Computed values

With HSE06, we obtain for MgNbAl4 (F-43m) a computed band gap of 0.00 eV. Calculations on Ti4Ni4In2BiSb (I-4) with HSE06 yield a volume of 17.3 Å³/atom. With r²SCAN+D4, we obtain for ZnGa2O4 (Imma) an energy of formation of -2.01 eV/atom. With r2SCAN, we obtain for B2CS (I-42d) a hole mass (harmonic mean over directions) of 0.326 m_e. With PET-OMat-S+D3(BJ) (machine-learned potential), we obtain for SbNTe (P21/c) (remark: doubtful: it relaxed to a cell whose proportions differ from the given one's by over 8%; without LO-TO splitting) a top optical phonon of 2394 cm-1. With MS2, we obtain for HfGe (P63/mmc) (optimized from the NiAs prototype) an energy of formation of -0.50 eV/atom. Calculations on Ca4O3F2 (C2/m) with HLE17 yield a mean electron mass of 1.00 m_e. With r2SCAN, we obtain for Hf3Ni2Cu (P4/mmm) an energy of formation of -0.29 eV/atom. Calculations on LaInO3 (P63/mmc) (-2% uniaxial strain along [11-20]) with PBEsol yield an energy relative to the unstrained cell of 2.661 meV/atom and a uniaxial stress, positive in tension of -2.752 GPa. Calculations on LuCuSSe (P3m1) with PBEsol yield a volume of 20.4 Å³/atom. Calculations on In3GaN4 (P-43m) with rSCAN (remark: doubtful: it includes the strain energy of another functional's geometry) yield an energy of mixing from GaN and InN in the F-43m structure of 33.85 meV/atom. Calculations on TaNi5 (Cmmm) (in the VNi5 lattice) with HSE06 yield a density of states within about 0.2 eV of the Fermi level of 0.413 states/eV per atom.